DFT results

Randomly placed Ni atoms on Al sites in Ni3Al in Pm-3m (5.8 per 100 lattice sites, or 23% of the Al sites, begun with parallel moments) was studied in DFT (PBEsol), where its typical distance from Al to the nearest Al equals 3.49 Å, its typical distance from Al to the nearest Ni equals 2.47 Å and its typical distance from Ni to the nearest Ni equals 2.45 Å.